fluorinated m-HfO$_{2}$($\bar{1}$11) at a coverage of 18.3 F atoms nm⁻², Hf atom (bonded to 4 Cl, and to 2 F of the surface) of intact adsorbed HfCl4, adsorbed at a surface density of 0.76 × 10¹⁴ per cm² by r2SCAN ΔSCF on r2SCAN+rVV10 geometries (remark: its lab check passed, but had no case like this; the surface is metastable, as it has a lower form; partly dissociated, with a bond stretched by over 18%; its calibration, in a metal, may not carry over; a bond of the surface opens; less sure for a transition metal in a compound) -> E$_{B}$(Hf 4f7/2) (adsorbate-free surface E$_{vac}$ = 0, calibrated to one experimental line) 23.66 eV